gaseous YI3, name: yttrium triiodide; ωB97M-V//ωB97X-D3(BJ) (remark: not checked against measurements); vertical IP: 9.64 eV; IP_ad: 9.05 eV; adiabatic electron affinity EA_ad: 1.86 eV
gaseous ZnMe2(NCMe), name: (acetonitrile)dimethylzinc; ωB97M-V//ωB97X-D3(BJ) (remark: not checked against measurements); vertical IP: 8.57 eV; IP_ad: 7.56 eV
gaseous GaCl3(OMe2), name: trichloro(dimethyl ether)gallium; r2SCAN-D4//ωB97X-D3(BJ) (remark: not checked against measurements); vertical IP: 10.24 eV; IP_ad: 9.95 eV; adiabatic EA (anion relaxes to weakly associated fragments): 1.23 eV; vertical detachment energy of the anion (weakly bound fragments): 3.47 eV
gaseous SnCl(OH), name: chloro(hydroxo)tin; PBE0-D3(BJ)//ωB97X-D3(BJ) (remark: not checked against measurements); vertical IP: 10.11 eV; IP_ad: 9.65 eV; vertical electron affinity: 0.87 eV; adiabatic electron affinity EA_ad: 1.09 eV; vertical electron detachment energy of the anion: 1.22 eV
gaseous AlH3(NCMe), name: (acetonitrile)trihydridoaluminium; ωB97M-V//ωB97X-D3(BJ) (remark: not checked against measurements); vertical IP: 9.65 eV; IP_ad: 8.49 eV; adiabatic electron affinity EA_ad: 0.49 eV; vertical electron detachment energy of the anion: 2.02 eV
gaseous SnCl(OMe), name: chloro(methoxo)tin; ωB97M-V//ωB97X-D3(BJ) (remark: not checked against measurements); vertical IP: 10.01 eV; IP_ad: 9.29 eV; vertical electron affinity: 0.79 eV; adiabatic electron affinity EA_ad: 1.08 eV; vertical electron detachment energy of the anion: 1.38 eV
gaseous In(NCO), name: (isocyanato)indium; PBE0-D3(BJ)//ωB97X-D3(BJ) (remark: not checked against measurements); vertical IP: 9.46 eV; IP_ad: 9.31 eV; vertical electron affinity: 0.57 eV; adiabatic electron affinity EA_ad: 0.67 eV; vertical electron detachment energy of the anion: 0.77 eV
gaseous SeI4, name: selenium tetraiodide; ωB97M-V//ωB97X-D3(BJ) (remark: not checked against measurements); vertical IP: 8.14 eV; adiabatic ionisation energy to the rearranged cation: 7.43 eV; AEA with rearrangement upon electron attachment: 4.00 eV